First-principles data

tetragonal HfCd₄Pb₂O₈ (I4/mmm, no. 139), (001) slab by DFT-r2SCAN → surface formation energy 0.32 J m⁻²
ScV2Pd4Sb4 (I-42m), (102) surface by DFT-r2SCAN → surface formation energy 1.06 J m⁻²